Calculated properties

We ran LAK on r2SCAN geometries on an In atom (bonded to 6 O at 2.08 to 2.49 Å) in amorphous mixed oxide of indium, gallium and zinc in the atomic proportions 2:1:2 (quenched structure 2, no defects) (remark: such values missed their lab check, which had only other elements; a learned potential made the glass) and found that its indium-115 quadrupolar coupling C_Q is 265 MHz.
When an In atom (bonded to 6 O; 3.95 Å from the defect) at an O vacancy (charge +2; the missing O was bonded to 3 Ga; nearest metals Ga at 2.5 Å, Ga at 2.6 Å, Ga at 2.8 Å, Zn at 3.5 Å and Ga at 3.6 Å) in amorphous In-Ga-Zn oxide (In:Ga:Zn = 1:2:1) is calculated with LAK on r2SCAN geometries (remark: such values missed their lab check, which had only other elements; a learned potential made the glass; includes a lasting rearrangement of the glass), the indium-115 quadrupolar coupling C_Q is 195 MHz.
When an In atom (bonded to 5 O; 3.94 Å from the defect) at an O vacancy holding two H (charge 0; as two H on metals; the missing O was bonded to 3 Zn; nearest metals Zn at 1.6 Å, Zn at 2.1 Å, Zn at 2.3 Å, Zn at 3.1 Å and In at 3.7 Å) in InGaZnO4 (amorphous, quench rate = 270 K/ps) is calculated with DFT (r2SCAN) (remark: such values missed their lab check, which had only other elements; a learned potential made the glass), the indium-115 quadrupolar coupling C_Q is 287 MHz and the electric-field-gradient (EFG) asymmetry η is 0.29.
We ran LAK on r2SCAN geometries on an In atom (with a share of the trapped electrons; neighbours O at 2.08, 2.23, 2.24 and 2.28 Å; nearest metal In at 2.78 Å; 2.01 Å from the defect) at an O vacancy holding one H (charge -1; as H on metal; the missing O was bonded to 3 In and 1 Zn; nearest metals In at 2.0 Å, In at 2.1 Å, Zn at 2.3 Å, In at 2.5 Å and Zn at 3.3 Å) in amorphous In-Ga-Zn oxide (In:Ga:Zn = 2:1:1) (remark: such values missed their lab check, which had only other elements; a learned potential made the glass; it may ionize in a larger cell; metals trap two of the electrons, and in HSE06 such forms are almost never as stable as charge +1; includes a lasting rearrangement of the glass) and found that its indium-115 quadrupolar coupling C_Q is 231 MHz and its electric-field-gradient (EFG) asymmetry η is 0.79.
When an In atom (bonded to 6 O; 2.50 Å from the defect) at interstitial H (charge +1; as a hydroxyl; nearest metals Zn at 2.3 Å, Zn at 2.5 Å, In at 2.5 Å, In at 2.7 Å and In at 2.9 Å) in amorphous mixed oxide of indium, gallium and zinc in the atomic proportions 5:1:6 is calculated with HSE06 on r2SCAN geometries (remark: such values missed their lab check, which had only other elements; a learned potential made the glass), the indium-115 quadrupolar coupling C_Q is -118 MHz.
When an In atom (bonded to 5 O; 2.90 Å from the defect) at an O vacancy holding two H (charge +2; as one H on metal and a hydroxyl; the missing O was bonded to 4 In; nearest metals In at 2.1 Å, In at 2.2 Å, In at 2.3 Å, In at 2.7 Å and In at 3.6 Å) in amorphous mixed oxide of indium, gallium and zinc in the atomic proportions 4:1:1 is calculated with LAK on r2SCAN geometries (remark: such values missed their lab check, which had only other elements; a learned potential made the glass; includes a lasting rearrangement of the glass; the sign means little, as η is near 1), the indium-115 quadrupolar coupling C_Q is 284 MHz.
When an In atom (bonded to 5 O; 2.34 Å from the defect) at an O vacancy (charge +2; the missing O was bonded to 2 In and 1 Zn; nearest metals In at 2.3 Å, In at 2.6 Å, Zn at 2.8 Å, Ga at 2.9 Å and Ga at 3.4 Å) in amorphous In-Ga-Zn oxide (In:Ga:Zn = 3:2:1) is calculated with DFT (r2SCAN) (remark: such values missed their lab check, which had only other elements; a learned potential made the glass), the indium-115 quadrupolar coupling C_Q is 214 MHz and the electric-field-gradient (EFG) asymmetry η is 0.87.
We ran LAK on r2SCAN geometries on an In atom (bonded to 5 O; 3.10 Å from the defect) at interstitial H (charge +1; as a hydroxyl; nearest metals Ga at 2.5 Å, Ga at 2.6 Å, In at 2.7 Å, In at 2.8 Å and In at 2.9 Å) in amorphous oxide of In and Ga in the atomic ratio 2:1 (remark: such values missed their lab check, which had only other elements; a learned potential made the glass) and found that its indium-115 quadrupolar coupling C_Q is -292 MHz.
When an In atom (bonded to 5 O; 2.83 Å from the defect) at interstitial H (charge +1; as a hydroxyl; nearest metals In at 2.6 Å, In at 2.7 Å, Ga at 2.8 Å, In at 2.8 Å and Ga at 2.9 Å) in amorphous oxide of In and Ga in the atomic ratio 1:1 is calculated with HSE06 on r2SCAN geometries (remark: such values missed their lab check, which had only other elements; a learned potential made the glass), the indium-115 quadrupolar coupling C_Q is 303 MHz.
We ran LAK on r2SCAN geometries on an In atom (bonded to 5 O at 2.08 to 2.27 Å) in amorphous mixed oxide of indium, gallium and zinc in the atomic proportions 1:1:2 (quenched structure 4, no defects) (remark: such values missed their lab check, which had only other elements; a learned potential made the glass) and found that its indium-115 quadrupolar coupling C_Q is -118 MHz.
We ran HSE06 on r2SCAN geometries on an In atom (bonded to 5 O at 2.05 to 2.14 Å) in amorphous oxide of In and Ga in the atomic ratio 3:1 (quenched structure 1, no defects) (remark: such values missed their lab check, which had only other elements; a learned potential made the glass) and found that its indium-115 quadrupolar coupling C_Q is -64 MHz.
When an In atom (with a share of the trapped electrons; neighbours O at 2.16, 2.17 and 2.18 Å; nearest metal Zn at 3.11 Å; 2.23 Å from the defect) at an O vacancy holding one H (charge -1; as H on metal; the missing O was bonded to 2 In and 1 Ga; nearest metals Ga at 1.8 Å, In at 2.2 Å, In at 2.4 Å, Ga at 3.4 Å and Zn at 3.5 Å) in amorphous mixed oxide of indium, gallium and zinc in the atomic proportions 3:1:2 is calculated with LAK on r2SCAN geometries (remark: such values missed their lab check, which had only other elements; a learned potential made the glass; it may ionize in a larger cell; metals trap two of the electrons, and in HSE06 such forms are almost never as stable as charge +1), the indium-115 quadrupolar coupling C_Q is -221 MHz and the electric-field-gradient (EFG) asymmetry η is 0.44.
We ran HSE06 on r2SCAN geometries on an In atom (neighbours O at 2.15, 2.17, 2.27, 2.28 and 2.31 Å; H at 1.80 Å; nearest metal In at 3.04 Å; 1.8 Å from the defect) at interstitial H (charge -1; as H on metal; nearest metals In at 1.8 Å, Zn at 2.3 Å, In at 2.8 Å, Zn at 3.0 Å and Zn at 3.1 Å) in amorphous mixed oxide of indium, gallium and zinc in the atomic proportions 4:2:3 (remark: such values missed their lab check, which had only other elements; a learned potential made the glass; usually not the lowest form at this charge; the sign means little, as η is near 1) and found that its indium-115 quadrupolar coupling C_Q is 242 MHz and its electric-field-gradient (EFG) asymmetry η is 0.91.
We ran LAK on r2SCAN geometries on an In atom (bonded to 5 O at 2.05 to 2.23 Å) in am-In2O3 (quenched structure 3, no defects) (remark: such values missed their lab check, which had only other elements; a learned potential made the glass) and found that its indium-115 quadrupolar coupling C_Q is 118 MHz.
When an In atom (bonded to 5 O at 2.02 to 2.20 Å) in amorphous mixed oxide of indium, gallium and zinc in the atomic proportions 5:1:3 (quenched structure 3, no defects) is calculated with HSE06 on r2SCAN geometries (remark: such values missed their lab check, which had only other elements; a learned potential made the glass), the indium-115 quadrupolar coupling C_Q is -181 MHz.
When an In atom (bonded to 5 O at 2.08 to 2.28 Å) in amorphous mixed oxide of indium, gallium and zinc in the atomic proportions 2:2:1 (quenched structure 2, no defects) is calculated with LAK on r2SCAN geometries (remark: such values missed their lab check, which had only other elements; a learned potential made the glass), the indium-115 quadrupolar coupling C_Q is -187 MHz.